Task: estimate the PBEsol result for In2AlGaS4 (space group C2, #5).
Answer: orientationally averaged effective hole mass (harmonic average) 0.491 m0, Voigt–Reuss–Hill shear modulus 10.64 GPa, VRH Young's modulus 27.69 GPa, ω_max(Γ) of the simulation cell 454.1 cm^-1, alloy formation enthalpy from the P-1 parent compounds InAlS2 and InGaS2 1.277 meV per atom and Poisson's ratio from the Hill-averaged bulk and shear moduli 0.302

Q: What does r2SCAN give for AgSc3As2Se2 (space group P-4m2, #115)?
A: The orientationally averaged effective hole mass (harmonic average) is 1.023 m0.